Computed values

| compound | system | method | density of electronic states g(E) within roughly 0.4 eV on either side of the Fermi level [states/eV per atom] |
|---|---|---|---|
| HfS2Sn3Te6 | free-standing 2D crystal | DFT (r2SCAN) | 0.267 |